{"compound": "trigonal Cl₃Rb₂Tl", "space_group": "P-3m1, #164", "method": "r2SCAN+rVV10", "static permittivity": 14.6}
{"compound": "orthorhombic NiSiSrZn", "space_group": "Cmcm, #63", "method": "DFT-r2SCAN", "energy of formation [eV per atom]": -0.43}
{"compound": "rhombohedral AlBF₇Li", "space_group": "R3, #146", "method": "DFT-r2SCAN", "electronic permittivity": 1.70}
{"compound": "MgPdI6", "space_group": "P312", "method": "DFT-HSE06", "calculated band gap [eV]": 1.05}
{"compound": "tetragonal Be₂CuIr", "space_group": "P4/mmm, #123", "method": "DFT-PBEsol", "resistivity at 300 K [μΩ cm]": 6.9}
{"compound": "orthorhombic Ba₂Pt", "space_group": "Pnma, #62", "system": "spin-paired calculation", "method": "DFT-r2SCAN", "energy of formation [eV per atom]": -0.69}
{"compound": "SrBiO2I", "space_group": "Cmcm", "method": "G0W0@r2SCAN (with r2SCAN's spin-orbit coupling added)", "calculated least direct gap by G0W0 with spin-orbit coupling [eV]": 4.60, "calculated excess of the least direct gap over the band gap by G0W0 with spin-orbit coupling [eV]": 0.21}
{"compound": "orthorhombic GeRuSbY", "space_group": "Immm, #71", "method": "DFT-r2SCAN", "density [g/cm³]": 7.63, "cohesive energy [eV/atom]": 4.83, "states at Fermi level [per eV per atom]": 0.447}
{"compound": "hexagonal Ag₂BaO₂", "space_group": "P6/mmm, #191", "method": "r2SCAN+rVV10", "net moment [μB per atom]": 0.00}
{"compound": "tetragonal Ba₂ORbSb", "space_group": "P4/mmm, #123", "method": "r2SCAN+rVV10", "net moment [μB per atom]": 0.00}
{"compound": "hexagonal Cu₂RbSi", "space_group": "P-6m2, #187", "method": "DFT-PBE", "density [g/cm³]": 4.12, "energy above competing phases [meV/atom]": 44, "cohesive energy [eV/atom]": 3.11, "states at Fermi level [per eV per atom]": 0.51}
{"compound": "stillwellite-type BO₅PPb", "method": "DFT-r2SCAN", "net moment [μB per atom]": 0.00}
{"compound": "LiLuPd2", "space_group": "I4/mmm", "method": "DFT-r2SCAN", "volume [Å³ per atom]": 17.0}
{"compound": "CaCu5-type SrCu5", "space_group": "P6/mmm", "method": "DFT-r2SCAN", "density [g/cm³]": 7.14, "energy above competing phases [meV/atom]": -8, "states at Fermi level [per eV per atom]": 0.48}
{"compound": "vacancy-ordered double perovskite Br₆Cs₂Sn", "space_group": "Fm-3m, #225", "method": "r2SCAN, of the electrons alone", "birefringence": 0.000, "refractive index": 1.838}
{"compound": "layered perovskite Nb₂O₇Sr₂", "space_group": "Cmc2₁, #36", "method": "DFT-HSE06", "calculated band gap [eV]": 4.20, "lab value": "band gap 3.9 eV (layered perovskite)"}
{"compound": "Pd2AgHg", "space_group": "I4/mmm", "method": "DFT-r2SCAN", "density [g/cm³]": 12.94, "energy above competing phases [meV/atom]": -13, "cohesive energy [eV/atom]": 3.08, "states at Fermi level [per eV per atom]": 0.24}
{"compound": "rhombohedral BHTi", "space_group": "R-3m, #166", "method": "DFT-r2SCAN", "calculated band gap [eV]": 0.00}
{"compound": "orthorhombic Na₂PtSe₂", "space_group": "Cmc2₁, #36", "method": "r2SCAN+rVV10", "net moment [μB per atom]": 0.00}
{"compound": "cubic Ag₃Al", "space_group": "Fm-3m, #225", "method": "DFT-r2SCAN", "energy of formation [eV per atom]": -0.01}
{"compound": "A-type O₃Y₂", "method": "DFT-r2SCAN", "remark": "the crystal is unstable", "energy given off in reacting with ice [eV per molecule]": 0.71}
{"compound": "orthorhombic In₄NaPd", "space_group": "Pmma, #51", "method": "DFT-PBEsol", "mean linear thermal expansion at 300 K in the full quasi-harmonic approximation by PBEsol [10⁻⁶/K]": 27.3, "share of the other modes' expansion at 300 K that stiffening modes cancel, by PBEsol [%]": 0.0}
{"compound": "MoO2S", "space_group": "Amm2", "method": "r2SCAN+D4", "density-of-states mass of the electrons [mₑ]": 0.31, "electrons' least distance to the next band, among the states near their edge [eV]": 1.32, "electron mass in the lightest direction [mₑ]": 0.07, "electron mass in the heaviest direction [mₑ]": 0.73, "electrons' distance to the next band at their edge [eV]": 1.43, "density-of-states mass of the holes [mₑ]": 1.87}
{"compound": "KCl3", "space_group": "P-3c1", "method": "r2SCAN+rVV10", "calculated band gap [eV]": 2.61}
{"compound": "ZnIn4SeS4", "space_group": "R3m", "method": "DFT-HSE06", "calculated least direct gap [eV]": 0.69}
{"compound": "BaAg2GeSe4", "space_group": "I222", "method": "DFT-r2SCAN", "electronic permittivity by r2SCAN": 7.12}
{"compound": "η-Ti3N2", "space_group": "R-3m", "method": "DFT-r2SCAN", "energy of formation [eV per atom]": -1.67}
{"compound": "tetragonal BeCdTe₂", "space_group": "I-42d, #122", "method": "an optimally tuned hybrid with spin-orbit coupling", "calculated band gap [eV]": 2.85}
{"compound": "orthorhombic B₄CrY", "space_group": "Cmmm, #65", "method": "DFT-r2SCAN", "net moment [μB per atom]": 0.00}
{"compound": "hexagonal AuNaSi", "space_group": "P-6m2, #187", "method": "DFT-r2SCAN", "volume [Å³ per atom]": 19.4}
{"compound": "cubic Pt₂ScSn", "space_group": "Fm-3m, #225", "method": "DFT-r2SCAN", "energy of formation [eV per atom]": -0.93}
{"compound": "hexagonal KSe₂Zr", "space_group": "P6₃/mmc, #194", "method": "DFT-r2SCAN", "volume [Å³ per atom]": 25.5}